First-principles data

- a-InGaZnO (In:Ga:Zn = 1:3:2), O atom (bonded to 1 In and 2 Ga; 3.85 Å from the defect) at interstitial H (charge -1; as a hydroxyl; nearest metals Zn at 2.4 Å, In at 2.7 Å, In at 2.8 Å, Ga at 2.8 Å and Ga at 3.0 Å): HSE06 on r2SCAN geometries (remark: such values missed their lab check; a learned potential made the glass; it may ionize in a larger cell; metals trap two of the electrons, and in HSE06 such forms are almost never as stable as charge +1) oxygen-17 quadrupolar coupling C_Q -4.20 MHz